Calculated properties

At the GGA-PBE level, Mg₄S₂SeTe (P3m1, trigonal) shows a bulk modulus B of 45 GPa.

Experiment gives Sn (I41/amd) a bulk modulus of 54.2 GPa. According to GGA-PBE, lonsdaleite-type Sn has a bulk modulus B of 35 GPa.